DFT results

According to rVV10, BN (boron nitride) (Fmm2, no. 42) has a lowest optical phonon at the zone centre (negative if imaginary) of 748.4 cm⁻¹.

According to PET-OMAD-S (machine-learned potential), NiTi (P2_1/m, no. 11) (under uniaxial strain of -1% in the [100] direction) has an energy relative to the unstrained cell of 0.496 meV/atom and a uniaxial stress, positive in tension of -1.179 GPa.

According to GGA-PBEsol, GaAlB2P4 (Amm2) has a lowest optical phonon at the zone centre (negative if imaginary) of 101.2 cm⁻¹.

According to GGA-PBEsol, Pd5Si (R32, no. 155) has a formation energy of -0.30 eV/atom.

At the GGA-PBEsol level, HfZrGe2As2 (P4mm, no. 99) shows a bulk modulus of 124 GPa.

According to r²SCAN, SnPb3 (P-4m2) has a density of 7.624 g/cm³, a mean distance to the nearest neighbour of 2.956 Å, a mean distance from Sn to its 4 nearest neighbours of 2.943 Å and a mean distance from Pb to its 4 nearest neighbours of 2.979 Å.

According to HISS, CsMgSbBr6 (P312, no. 149) (6 GPa) has a calculated smallest direct gap of 3.441 eV.

According to LDA+SOC, ThNI (P4/nmm) has a calculated band gap of 2.08 eV.